Simulation summary

[LC-ωPBE-D3(BJ)/SMD//B3LYP-D4 with no outer waters] aqueous speciation reaction [MoO2(OH)2(H2O)] + H2O2 = [MoO2(O2)(H2O)2] + H2O, ligand, in any protonation state: peroxide (remark: not checked against measurements, and ωB97M-V/SMD's mean absolute error on binding constants is 8.1 log units): log10 of the equilibrium constant at 25 °C = 0.0